| crystal | space group | case | theory | remark | result |
|---|---|---|---|---|---|
| gaseous AlCpH | - | name: (cyclopentadienyl)hydridoaluminium | ωB97M-V//ωB97X-D3(BJ) | - | proportion of Al 3s character in the vertically ionised molecular orbital 38 %; proportion of Al 3p character in the vertically ionised molecular orbital 31 %; proportion of H 1s character in the vertically ionised molecular orbital 16 %; proportion of C 2p character in the vertically ionised molecular orbital 11 %; proportion of the orbital vacated on vertical ionisation lying outside the occupied shells of the free atoms 4 %; RMS radius of the vertically ionized orbital 1.9 angstrom |
| a single Mo adatom on W(110) with Ge in a quarter of its top layer | - | - | transition-state theory on r2SCAN+rVV10 | not checked against measurements; the adatom is metastable, as it's lower once it enters or rearranges the surface; the added element's arrangement is assumed; the prefactor is assumed, and may be tenfold off | rate constant k_ex(25 °C) per path for exchange with a surface atom 2.9e+07 s⁻¹; rate constant k_ex(100 °C) per path for exchange with a surface atom 2.7e+08 s⁻¹; rate constant k_ex(250 °C) per path for exchange with a surface atom 3.4e+09 s⁻¹; rate constant k_ex(400 °C) per path for exchange with a surface atom 1.4e+10 s⁻¹ |
| NbAs | I41md | free-standing 0.69 nm thick (100) film, 4 atomic layers, with 2.4 H atoms/nm² adsorbed in an ordered layer on the top face | r2SCAN meta-GGA | - | relaxed interlayer distance between layers 1 and 2 from the top 1.630 angstrom; relaxed interlayer distance between layers 2 and 3 from the top 1.819 angstrom; relaxed interlayer distance between layers 3 and 4 from the top 1.634 angstrom |
| P substituting for Ru at the coincidence interface of RuAl(110) with Si-terminated 3C-SiC(111) | - | 1 solute per 1.64 nm², 13:20 surface unit cell match, twist angle 16.1°, SiC strain 0.8% and -1.3% | GGA-PBEsol | the same calculation in r2SCAN missed its lab check; an idealized interface, with no sites tried inside the SiC | solute-induced change in the work of separation per solute atom in the Rice-Wang model, solute on the RuAl side after fracture (negative = embrittling) -1.11 eV |